crystal & system & method & remark & result \\
\hline
the aqueous equilibrium [Ni(H2O)6]²⁺ + SO4²⁻ ⇌ [Ni(SO4)(H2O)5] + H2O & ligand, in any protonation state: sulfate & ωB97M-V/C-PCM//B3LYP-D4 with no outer waters & the same calculation in ωB97M-V/SMD missed its lab check & log₁₀ K_bind (25 °C) 17.3 \\
the aqueous equilibrium [Zn(H2O)6]²⁺ + CH3O3S⁻ ⇌ [Zn(CH3O3S)(H2O)5]⁺ + H2O & ligand, in any protonation state: methanesulfonate & ωB97M-V/SMD//B3LYP-D4 with 12 explicit outer waters plus a DLPNO-CCSD(T) correction found without them & the same calculation in ωB97M-V/SMD missed its lab check; the method's mean absolute error on like measurements is 2.3 log units & log₁₀ K_bind (25 °C) 1.3 \\
complexation equilibrium [Pt(H₂O)₄]²⁺ + Cl⁻ ⇌ [PtCl(H₂O)₃]⁺ + H₂O in water & - & ωB97M-V/SMD//B3LYP-D4 with no outer waters & this method missed its lab check; the method's mean absolute error on like measurements is 8.1 log units & log₁₀ K_bind (25 °C) 17.0; standard reaction Gibbs energy at 25 °C -96.9 kJ/mol \\
[In(H₂O)₆]³⁺(aq) + S₂O₃²⁻(aq) ⇌ [In(S₂O₃)(H₂O)₅]⁺(aq) + H₂O & ligand, in any protonation state: thiosulfate & ωB97M-V/SMD//B3LYP-D4 with 12 explicit outer waters plus a DLPNO-CCSD(T) correction found without them & the same calculation in ωB97M-V/SMD missed its lab check; the method's mean absolute error on like measurements is 2.3 log units; a structure keeps a stray imaginary mode & log₁₀ K_bind (25 °C) 5.9 \\
the aqueous equilibrium [Sn(H2O)5]²⁺ + C2H8N2 ⇌ [Sn(C2H8N2)(H2O)2]²⁺ + 3 H2O & ligand, in any protonation state: ethylenediamine & PBE0-D3(BJ)/SMD//B3LYP-D4 with 12 explicit outer waters & the same calculation in ωB97M-V/SMD missed its lab check; the method's mean absolute error on like measurements is 2.2 log units; a structure keeps a stray imaginary mode & log₁₀ K_bind (25 °C) 7.0 \\
reaction of [Hg(H₂O)₆]²⁺ with C₂H₃O₂⁻ in water to give [Hg(C₂H₃O₂)(H₂O)₃]⁺ and 3 H₂O & ligand, in any protonation state: acetate & ωB97M-V/SMD//B3LYP-D4 with 12 explicit outer waters & this method missed its lab check; the method's mean absolute error on like measurements is 1.8 log units; a structure keeps a stray imaginary mode & log₁₀ K_bind (25 °C) 2.3; standard reaction Gibbs energy at 25 °C -12.9 kJ/mol \\
binding of C₂H₈N₂ to [Cr(H₂O)₆]³⁺ in water to give [Cr(C₂H₈N₂)(H₂O)₄]³⁺ and 2 H₂O & ligand, in any protonation state: ethylenediamine & r²SCAN-D4/SMD//B3LYP-D4 with no outer waters & the same calculation in ωB97M-V/SMD missed its lab check; the method's mean absolute error on like measurements is 8.8 log units & log₁₀ K_bind (25 °C) 18.4 \\
aqueous complex-formation reaction Co(HO₂)(H₂O)₅⁺ + HO₂⁻ = Co(HO₂)₂(H₂O)₃⁰ + 2 H₂O & ligand, in any protonation state: peroxide & LC-ωPBE-D3(BJ)/SMD//B3LYP-D4 with no outer waters & the same calculation in ωB97M-V/SMD missed its lab check; the method's mean absolute error on like measurements is 8.8 log units & log₁₀ K_bind (25 °C) 11.5 \\